Computed values

MoKCs2BrCl5 [I4mm, No. 107] was studied in DFT-LDA (remark: doubtful: it includes the strain energy of another functional's geometry), where its energy of formation equals -1.7 eV per atom.

Within HSE, Ag substituting for W in WPt2 [Immm] (1 in 9) is found to have a density of states within about 0.4 eV of the Fermi level of 0.427 states/eV per atom.

Within MS-PBEl, the (010) surface of V2TiC2 [Immm, No. 71] (6.0 Å thick) (remark: doubtful: it includes the strain energy of another functional's geometry) is found to have a surface energy of 2.3 J/m².

Within r²SCAN, the (11-20) surface of Ga2NiRh3 [P-3m1, No. 164] (4.2 Å thick) is found to have a calculated band gap of 0.0 eV.